Computed values

Q: What does r2SCAN on r2SCAN+rVV10 geometries give for a surface Mo atom (bonded to 10 Mo, and to N of the adsorbate; 0.1 Å above the adsorbate-free surface's top heavy atom) beside intact adsorbed pyridine on pristine molybdenum (110) substrate (coverage 0.89 per nm²)?
A: The ground-state partial charge on Mo from Bader analysis is 0.37 e and the Q$_{Bader}$ of Mo (final state, incl. core-hole charge) is -0.08 e.